Q: What does r2SCAN meta-GGA give for LaFe2PN (Cmcm)?
A: The Debye temperature from elastic constants is 503.0 K.

Q: What does PET-OMAD-S (machine-learned potential) give for Zn2Sn4CdBeTe8 (P-1)?
A: The Debye temperature from elastic constants is 188.8 K.

Q: What does DFT (PBEsol) give for AlRu2Si (P4/mmm)?
A: The Debye temperature from elastic constants is 556.3 K.

Q: What does r2SCAN meta-GGA give for AlLuC (P2_1/m)?
A: The Debye temperature from elastic constants is 460.2 K.

Q: What does HSE06 hybrid DFT give for ordered Al2SiSe0.5S0.5 (I-4)?
A: The Debye temperature from elastic constants is 448.1 K.

Q: What does DFT (PBEsol) give for TaPd2Zn (P4/mmm)?
A: The Debye temperature from elastic constants is 340.1 K.

Q: What does DFT (PBEsol) give for AuV2 (Fmmm)?
A: The Debye temperature from elastic constants is 319.4 K.

Q: What does DFT (PBEsol) give for AlCuCoTa (P4mm)?
A: The Debye temperature from elastic constants is 405.6 K.

Q: What does EAM (force field) give for PtNi4Pd4 (I4/mmm)?
A: The Debye temperature from elastic constants is 297.3 K.

Task: estimate the DFT (PBEsol) result for Ag4CuIn (Amm2).
Answer: Debye temperature from elastic constants 208.2 K

Q: What does SevenNet-0 (machine-learned potential) give for Cu2AuPd2 (Cmcm)?
A: The Debye temperature from elastic constants is 201.4 K.

Task: estimate the HSE06 hybrid DFT result for ordered Sn0.25Ge0.5Si0.25Se0.25S1.75 (P1).
Answer: Debye temperature from elastic constants 233.3 K

Task: estimate the PET-OMat-S (machine-learned potential) result for Au2CuBa4 (C2/m).
Answer: Debye temperature from elastic constants 113.3 K

Task: estimate the r2SCAN meta-GGA result for Ti4Au4Al3Tl (P-43m).
Answer: Debye temperature from elastic constants 304.9 K

Q: What does r2SCAN meta-GGA give for AuAgSrSiTe3Se (P1)?
A: The Debye temperature from elastic constants is 117.4 K.

Task: estimate the r2SCAN meta-GGA result for CoCuInSb (Pmn21).
Answer: Debye temperature from elastic constants 301.8 K

Q: What does SevenNet-l3i5 (machine-learned potential) give for Al2Si2S3O3 (P1)?
A: The Debye temperature from elastic constants is 504.9 K.

Task: estimate the DFT (PBEsol) result for AgAuCuSn (P21/m).
Answer: Debye temperature from elastic constants 177.3 K

Q: What does SevenNet-l3i5 (machine-learned potential) give for GaB2P3 (Imm2)?
A: The Debye temperature from elastic constants is 614.3 K.

Q: What does r2SCAN meta-GGA give for PtZr2Ge2 (C2/m)?
A: The Debye temperature from elastic constants is 338.5 K.

Q: What does r2SCAN meta-GGA give for molybdenum monoboride (Pnma)?
A: The Debye temperature from elastic constants is 640.5 K.
Experiment gives MoB (phase not stated) a Debye temperature of 553 K (calorimetric, low-temperature specific heat).

Task: estimate the r2SCAN meta-GGA result for TiVN (P3m1).
Answer: Debye temperature from elastic constants 708.2 K

Q: What does PET-OMat-S+D3(BJ) (machine-learned potential) give for RhIrHf2As2 (P-4m2)?
A: The Debye temperature from elastic constants is 278.6 K.

Q: What does DFT (PBEsol) give for CuPtLa2Mg4 (Amm2)?
A: The Debye temperature from elastic constants is 262.9 K.

Task: estimate the DFT (PBEsol) result for WTiGe2Si2 (F222).
Answer: Debye temperature from elastic constants 481.5 K

Q: What does r2SCAN meta-GGA give for TlLi2AsSe4 (I-42m)?
A: The Debye temperature from elastic constants is 181.5 K.

Task: estimate the r2SCAN meta-GGA result for In4Ag2AsPTe4 (C222).
Answer: Debye temperature from elastic constants 187.0 K

Q: What does r2SCAN meta-GGA give for AgYSe2 (P2/m)?
A: The Debye temperature from elastic constants is 200.3 K.

Q: What does DFT (PBEsol) give for Ag5Pt7 (P2/m)?
A: The Debye temperature from elastic constants is 249.0 K.

Task: estimate the DFT (PBEsol) result for InCrHf2 (P4/mmm).
Answer: Debye temperature from elastic constants 267.7 K

Task: estimate the DFT (PBEsol) result for Ga2PdCaSi (C2).
Answer: Debye temperature from elastic constants 322.9 K

Q: What does PET-OMAD-S (machine-learned potential) give for Al4P3N (Pm-3m)?
A: The Debye temperature from elastic constants is 615.9 K.